DFT results

wurtzite (B4) ZnO with a bare (10-10) surface, surface Zn atom (bonded to 3 O, and to Cl of the adsorbate; level with the adsorbate-free surface's top heavy atom; Zn-O 1.89 to 2.00 Å, Zn-adsorbate Cl 2.46 Å) beside reacted HCl (split into Cl (on Zn) and H (on O)), surface coverage 0.75 nm⁻² by PBEsol ΔSCF on r²SCAN+rVV10 geometries (remark: its lab check passed, but had no case like this; other products may be lower) -> E_B(Zn 2p3/2) − E_B(substrate Zn 2p3/2) 0.34 eV